First-principles data

In the lab, Tl2HgSnSe4 (I-42m) shows a density of 7.7871 g/cm³ (tetragonal, X-ray density). Tl2HgSnSe4 [I-42m] was studied in r2SCAN+rVV10, where its crystallographic density Dx equals 7.76 g cm⁻³, its energy relative to the most stable decomposition products equals -14 meV per atom and its cohesion energy equals 2.90 eV/atom.
Nb3GeN [Cmcm] was studied in DFT-r2SCAN, where its volume per atom equals 14 Å3/atom.